DFT results

PBEsol+SOC predicts that orthorhombic CuNi2Ca2 [Immm] has a DOS within ~0.2 eV of E_F of 0.495 states/eV per atom. DFT (PBEsol) predicts that cubic perovskite calcium manganese oxide (remark: not the ground state) has a DOS within ~0.2 eV of E_F of 0.432 states/eV per atom, a near-E_F spin polarization of 97.92 % and a largest local spin magnetic moment μ_spin of 2.398 Bohr magnetons. Measurements on CaMnO3 (perovskite, Pnma) find an ordered moment of 2.7 μB (for Mn, 97% of Mn as Mn4+). DFT (PBEsol) gives triclinic BiHfCa2O6 [P-1] (constrained to the Ba2HfBiO6 lattice) a DOS within ~0.2 eV of E_F of 0.335 states/eV per atom. DFT (PBEsol) gives Ag3BiSe4 [I-42m] (+1.2% biaxial strain in the (001) plane) a DOS within ~0.2 eV of E_F of 0.581 states/eV per atom, a strain energy per atom of 0.637 meV per atom and a half-trace of the in-plane stress tensor (compression negative) of 0.322 GPa.